Computed values

Formula  Space group  experimental value  Method  Remark  Formation energy [eV per atom]
Sr2SnNbO6  P4/mmm  -  rSCAN  -  -2.75
ZrHfYLiO6  I-4  -  DFT-r2SCAN  doubtful: it includes the strain energy of another functional's geometry  -3.46
MgZn2-type Mg2Ba  -  formation enthalpy -0.022 eV/atom (MgZn2 type (C14), 298 K)  MACE-MPA-0 (machine-learned potential)  -  -0.08
SiGe  I-4m2  -  DFT-PBEsol  -  0.23
Li2Be2CTe  P4mm  -  PBE+D3(BJ)  -  -0.09
WRuO4  P-421m  -  DFT-r2SCAN  -  -1.77
MgIr3N  Pm-3m  -  DFT-PBE  -  0.26
PbCsIClBr  Pmmm  -  MACE-MPA-0 (machine-learned potential)  -  -1.42
PbAl2TiO6  I-42m  -  RPBE  -  -2.17
FeMnVTi  P4mm  -  DFT-PBEsol  -  -0.36
CdMgTe2  P-6m2  -  DFT (LDA)  doubtful: it includes the strain energy of another functional's geometry  -0.34
VCrB7C  Pm  -  DFT-PBEsol  -  -0.24
AlInP2  Pmc21  -  PET-OMAD-S+D3(BJ) (machine-learned potential)  -  -0.32
Cr2Nb4C3  P-3m1  -  PW91  doubtful: it includes the strain energy of another functional's geometry  -0.33
AlY3O6  R3  -  DFT (LDA)  doubtful: it includes the strain energy of another functional's geometry  -3.70
Al4SeS3  P-6m2  -  PBE+D3(BJ)  -  -0.86
Ta2SiGe3  Amm2  -  DFT-r2SCAN  doubtful: it includes the strain energy of another functional's geometry  -0.18
InCoNi  P63/mmc  -  DFT-PBEsol  doubtful: it includes the strain energy of another functional's geometry  0.23
In2YLaO6  P4/mmm  -  DFT-PBEsol  -  -2.12
CdPd2CoZr8  P4/mmm  -  DFT-PBE  -  -0.32
Pb2SiC  Pmm2  -  PET-MAD-S 1.6 (machine-learned potential)  -  0.44
MoW3O12  I4mm  -  DFT-r2SCAN  doubtful: it includes the strain energy of another functional's geometry  -2.24
Rh4TaScLi2  R-3m  -  MS2  doubtful: it includes the strain energy of another functional's geometry  -0.52
Al4SbAs2P  P-42m  -  DFT-PBEsol  -  -0.35
CdSiO3  C2/m  CdSiO3 (monoclinic, P21/c): formation enthalpy -1189 kJ/mol (298 K)  PBE+D3(BJ)  -  -2.06
TaZrC  R3m  -  DFT-PBEsol  -  -0.59
Sn2Pb3S2Se3  R-3m  -  PET-MAD-S 1.6 (machine-learned potential)  -  -0.58
silver metaborate  P21/c  -  DFT-PBEsol  -  -1.48
Mg2HgSeTe2  Imm2  -  PET-MAD-S 1.6+D3(BJ) (machine-learned potential)  -  -0.83
Fe2BiTiO6  R3  -  LAK  doubtful: it includes the strain energy of another functional's geometry  -2.05
Pb2Hf3Ca3C2  P-4m2  -  DFT-r2SCAN  -  -0.36
Ti3LiS6  P-3m1  -  MACE-MPA-0 (machine-learned potential)  doubtful: it includes the strain energy of another functional's geometry  -1.33